{"formula": "Mo3Ta2W2", "sg": "C2/m", "case": "under biaxial strain of -1.6% in the (001) plane", "xc": "r²SCAN", "longest Ta bond length in the first coordination shell [Å]": 2.836, "εzz (z normal to the (001) plane) [%]": 1.999}
{"formula": "M'-yttrium tantalate", "sg": "P2/c", "case": "under biaxial strain of -1% in the (100) plane", "xc": "PBEsol", "longest Ta bond length in the first coordination shell [Å]": 2.193, "εzz (z normal to the (100) plane) [%]": 0.677}
{"formula": "NbS5Ta", "sg": "Imma", "case": "pressure: 1 GPa", "xc": "PBE", "longest Ta bond length in the first coordination shell [Å]": 2.644, "volumetric change [%]": -1.322}
{"formula": "ordered Ta0.5Nb0.5WCN", "sg": "Pmm2", "case": "under biaxial strain of +3% in the (001) plane", "xc": "r²SCAN", "longest Ta bond length in the first coordination shell [Å]": 2.269, "εzz (z normal to the (001) plane) [%]": -1.438}
{"formula": "TiTaSi4", "sg": "F222", "xc": "PBE", "longest Ta bond length in the first coordination shell [Å]": 2.828}
{"formula": "CuTaS3", "sg": "Pnma", "case": "+2% biaxial strain in the (001) plane", "xc": "PBEsol", "longest Ta bond length in the first coordination shell [Å]": 2.774, "εzz (z normal to the (001) plane) [%]": -1.524}
{"formula": "C6NbTa2Ti2V", "sg": "Amm2", "case": "-1.5% uniaxial strain parallel to [001]", "xc": "r²SCAN", "longest Ta bond length in the first coordination shell [Å]": 2.205, "⟨ε⊥⟩ [%]": 0.281}
{"formula": "Mo7Ta", "sg": "C2/m", "case": "pressure: 4 GPa", "xc": "r²SCAN", "longest Ta bond length in the first coordination shell [Å]": 2.751, "volumetric change [%]": -1.448}
{"formula": "C8Ta7Zr", "sg": "P2/m", "case": "pressure: 7.5 GPa", "xc": "r²SCAN", "longest Ta bond length in the first coordination shell [Å]": 2.237, "volumetric change [%]": -2.187}
{"formula": "Hf2WTaO8", "sg": "Cmmm", "case": "-2% biaxial strain in the (001) plane", "xc": "LDA", "longest Ta bond length in the first coordination shell [Å]": 2.028, "εzz (z normal to the (001) plane) [%]": 2.158}
{"formula": "LaO8ScTa2", "sg": "Cm", "case": "+2% uniaxial strain parallel to [100]", "xc": "PBEsol", "longest Ta bond length in the first coordination shell [Å]": 2.170, "⟨ε⊥⟩ [%]": -0.304}
{"formula": "LaTaO4", "sg": "Cmc21", "xc": "PBEsol", "longest Ta bond length in the first coordination shell [Å]": 2.081}
{"formula": "tantala", "sg": "Pmmn", "case": "-3% uniaxial strain parallel to [001]", "xc": "PBEsol", "longest Ta bond length in the first coordination shell [Å]": 2.226, "⟨ε⊥⟩ [%]": 0.259}
{"formula": "TaVWN3", "sg": "Amm2", "case": "at 1.5 GPa", "xc": "r²SCAN", "longest Ta bond length in the first coordination shell [Å]": 2.191, "volumetric change [%]": -0.412}
{"formula": "Ta3Ir2Co6Al", "sg": "Cm", "case": "at 6 GPa", "xc": "PBEsol", "longest Ta bond length in the first coordination shell [Å]": 3.149, "volumetric change [%]": -2.112}
{"formula": "As3ReTa", "sg": "Cm", "case": "under biaxial strain of +1% in the (100) plane", "xc": "PBEsol", "longest Ta bond length in the first coordination shell [Å]": 3.311, "εzz (z normal to the (100) plane) [%]": -0.502}